ZrSi₂ (space group Cmcm), Nb replacing Si (Nb_Si), most favorable crystallographically distinct site, rich conditions limited only by the pure elements or spontaneous vacancies, no other intermetallics or compounds included by optB86b-vdW on r2SCAN geometries (remark: not checked against measurements) -> heat of solution of bulk niobium at the Zr-rich limit 0.47 eV, heat of solution of bulk niobium at the Si-rich limit 1.47 eV
extra Cd atom in porous OSG (SiCOH) with CH3:Si = 2:3, for q = 0, averaged over cells with only the lowest-energy site of each counted by HSE06 on r2SCAN geometries (remark: not checked against measurements; the glass is a bond-switching model) -> E_sol (ref. free Cd atom) 0.01 eV
TiC (space group Fm3̄m), I interstitial defect (Iᵢ), energetically most favorable site, I dislodges C and takes its place, 6 Ti and 13 C around I, host C moved off regular sites, for HI decomposing to dissolved I and free H₂ by PBEsol on rescaled r2SCAN geometries (remark: not checked against measurements; the small cell strains the interstitial, raising its energy) -> solution energy without ZPE correction 9.07 eV, solution energy including r2SCAN zero-point energy 9.10 eV
Ni2Al3 (space group P-3m1), Co on Ni's site, rich limits set by the pure elements or spontaneous vacancies, ignoring other compounds by RPBE on r2SCAN geometries (remark: not checked against measurements) -> heat of solution of bulk cobalt at the Ni-rich limit 0.36 eV, heat of solution of bulk cobalt at the Al-rich limit -1.12 eV
TiSi2 (space group Cmcm, No. 63), substitutional K on the Ti site by optB86b-vdW on r2SCAN geometries (remark: not checked against measurements) -> heat of solution of potassium (references: bulk K and bulk Ti) 5.68 eV
La₂Si₂O₇ in the amorphous state, one triplet O2 molecule, most stable site in a single supercell, center 2.67 Å from the nearest unperturbed host atom, shortest guest–host distance d(O–O) = 2.65 Å by PBE0-D3(BJ) on r2SCAN+rVV10 geometries (remark: not checked against measurements; a learned potential made the glass; the search can miss sites where the gas takes an electron or reacts) -> solution energy E_sol (gas-phase reference, negative = bound) 0.08 eV
RuAl (space group Pm3̄m), Zr replacing Al (Zr_Al), rich limits from the elemental reference phases or the onset of spontaneous vacancy formation, neglecting secondary compound phases by RPBE on r2SCAN geometries (remark: not checked against measurements) -> heat of solution of bulk zirconium at the Ru-rich limit -1.30 eV, heat of solution of bulk zirconium at the Al-rich limit -0.03 eV
Ti₂CN (space group I4₁/amd), V_N–B complex, CN = 6 (Ti) around B, one C moved to an N site, incl. vacancy formation, B ref. α-rhombohedral B, removed N ref. pure element by r2SCAN+rVV10 on rescaled r2SCAN geometries (remark: not checked against measurements) -> solution energy without ZPE correction 3.06 eV
an extra Sn atom in amorphous Si2N2O, charge 0, mean over cells' lowest sites by HSE06 on r2SCAN geometries (remark: not checked against measurements; a learned potential made the glass; the guest binds to a flaw of the glass in some cells) -> E_sol (ref. free Sn atom) -1.39 eV
IrSi (space group Pnma), Pt on Ir's site by r²SCAN (remark: not checked against measurements) -> heat of solution of platinum (references: bulk Pt and bulk Ir) -0.28 eV
cobalt interstitial in amorphous Zr₂Al₂O₇, q = +1 e, Fermi level in mid-gap, arithmetic mean over the global-minimum sites of the cells by DD-PBE0 on r2SCAN geometries (remark: not checked against measurements; a learned potential made the glass) -> E_sol (ref. free Co atom) -3.06 eV
an extra Ir atom in amorphous sp²-bonded BN, charge -1, Fermi level at mid-gap, mean over cells' lowest sites by DD-PBE0 on r2SCAN geometries (remark: not checked against measurements; the glass is a bond-switching model; the glass settled further in some cells) -> E_sol (ref. free Ir atom) -4.05 eV
single Ni interstitial in amorphous SiO₂ containing one OH group for every six Si atoms, for q = 0, averaged over cells with only the lowest-energy site of each counted by HSE06 on r2SCAN geometries (remark: not checked against measurements; the glass is a bond-switching model; the glass settled further in some cells) -> E_sol (ref. free Ni atom) -1.74 eV
Ti₅Si₃ (space group P6₃/mcm), Ga replacing Ti (Ga_Ti), most favorable crystallographically distinct site, rich conditions limited only by the pure elements or spontaneous vacancies, no other intermetallics or compounds included by optB86b-vdW on r2SCAN geometries (remark: not checked against measurements) -> heat of solution of bulk gallium at the Ti-rich limit 1.72 eV, heat of solution of bulk gallium at the Si-rich limit 0.48 eV
MoSi₂ (space group I4/mmm), V_Si–F complex, F coordination: 1 Mo + 4 Si, vacancy E_f included, F ref.: HF with H₂ evolved, Si ref.: pure element by r²SCAN (remark: not checked against measurements; vacancy energies converge slowly with the cell's size in this crystal) -> solution energy without ZPE correction 3.36 eV, solution energy E_sol including zero-point energy 3.29 eV
SnO₂ in the amorphous state, one triplet O2 molecule, most stable site in a single supercell, center 2.16 Å from the nearest unperturbed host atom, shortest guest–host distance d(O–O) = 2.27 Å by r2SCAN on r2SCAN+rVV10 geometries (remark: not checked against measurements; a learned potential made the glass; the search can miss sites where the gas takes an electron or reacts) -> solution energy E_sol (gas-phase reference, negative = bound) 2.03 eV
NbSi₂ (space group P6₂22), Fe interstitial defect (Feᵢ) by optB86b-vdW on r2SCAN geometries (remark: not checked against measurements) -> solution energy of Fe relative to bulk Fe 1.32 eV
Ta4N3 (space group I4/mmm), Ge on Ta's site, vacancy-ordered rock-salt structure, the lowest of the inequivalent sites by r²SCAN (remark: not checked against measurements; the ideal crystal is unstable in this method) -> heat of solution of germanium (references: bulk Ge and bulk Ta) 2.33 eV
an extra V atom in amorphous Ta50C25N25, relaxed from the largest voids, mean over sites by r²SCAN (remark: not checked against measurements; a learned potential made the glass; an estimate, as the glass settled further at some sites; the glass settled further at some sites) -> solution energy relative to bulk V -0.77 eV
WN (space group Pm-3m), K on W's site by PBEsol on r2SCAN geometries (remark: not checked against measurements) -> heat of solution of potassium (references: bulk K and bulk W) 7.69 eV
V₂N (space group P3̄1m), Li interstitial defect (Liᵢ) by PBEsol on r2SCAN geometries (remark: not checked against measurements) -> solution energy of Li relative to bulk Li 3.77 eV
Nb (space group Im3̄m), substitutional Sc dopant (Sc_Nb) by r²SCAN (remark: not checked against measurements) -> solution energy of Sc relative to bulk Sc 0.60 eV
Ti2AlC (space group P63/mmc), interstitial F, most stable site, F next to 3 Al and 2 Ti, F taken from F2 gas by r2SCAN+rVV10 on rescaled r2SCAN geometries (remark: not checked against measurements) -> solution energy without ZPE correction -3.32 eV, solution energy including r2SCAN zero-point energy -3.31 eV
TiSi₂O₆ in the amorphous state, one Cl2 molecule, most stable site in a single supercell, center 3.08 Å from the nearest unperturbed host atom, shortest guest–host distance d(Cl–Ti) = 2.97 Å by PBE0-D3(BJ) on r2SCAN+rVV10 geometries (remark: not checked against measurements; a learned potential made the glass; for the intact gas, which may also react with the glass) -> solution energy E_sol (gas-phase reference, negative = bound) -0.65 eV